Calculated properties

We ran HSE06@PBE on GeSiO<sub>4</sub> [Cm] and found that its calculated lowest direct bandgap is 6.231 eV.

We ran r2SCAN meta-GGA on WNbCP [Pmma] and found that its mass density is 10.09 g/cm^3, its nearest-neighbor distance averaged over all atoms is 2.260 Å, its a-axis length is 5.684 Å, its unit cell dimension b is 3.191 Å, its lattice parameter c is 5.802 Å and its P-site bond length averaged over the 6 nearest neighbours is 2.521 Å.

When the zirconium platinum selenide ZrPt<sub>2</sub>Se<sub>6</sub> [P-3m1] (-1% strain applied along the [1-100] axis) is calculated with DFT-LDA, the N(E) within ~0.2 eV of E<sub>F</sub> is 0.158 states/eV per atom.

When rutile (titanium(IV) oxide) is calculated with SCAN, the calculated lowest direct bandgap is 2.180 eV. When TiO2 (P42/mnm) is measured, the smallest direct gap is 3.2 eV (rutile).